{"compound": "rs-AlN with 25 cation% Zn and 25 cation% Sn", "system": "stress-free, one quasi-random Al24Zn12Sn12N48 cell", "method": "LDA", "remark": "the same calculation in r2SCAN+rVV10 missed its lab check", "energy relative to the wurtzite-type (B4) structure [meV per formula unit]": 388.2}
{"compound": "zincblende ZnS with 25% Ca cation substitution", "system": "stress-free, one quasi-random Zn36Ca12S48 cell", "method": "r²SCAN+rVV10", "remark": "not checked against measurements", "energy relative to the wurtzite-type (B4) structure [meV per formula unit]": 30.7}